Simulation summary

SrBaSi (space group P42/mmc); hybrid DFT (HSE06); calculated smallest direct gap: 0.252 eV
rhombohedral AuGa₂La (space group R3̄m); HSE03; D(E) averaged from about 0.2 eV below to about 0.2 eV above EF: 0.410 states/eV per atom; Fermi velocity averaged over the Fermi surface: 6.489 10⁵ m/s
SrMn2Sb2 (space group P-3m1), +2% biaxial strain in the (0001) plane; hybrid DFT (HSE06) (remark: not the ground state; doubtful: it relaxed to a cell whose proportions differ from the given one's by over 8%); cell volume per atom: 30.4 Å^3/atom
CoAl4 (space group R-3m); EAM (force field); bulk elastic modulus: 79 GPa